* PdCs2H4 (space group No. 136): HSE computed minimum direct band gap 4.22 eV, computed SOC-corrected band gap 4.18 eV
* CaCs6Cl8 (space group No. 148): HSE computed minimum direct band gap 6.21 eV, computed SOC-corrected band gap 6.09 eV
* ZnYRbCl6 (space group No. 163): HSE computed minimum direct band gap 5.94 eV, computed SOC-corrected band gap 5.92 eV
* Pb2SICl (space group No. 156): HSE computed minimum direct band gap 2.71 eV, computed SOC-corrected band gap 1.71 eV, computed lowest direct bandgap including spin-orbit interaction 2.01 eV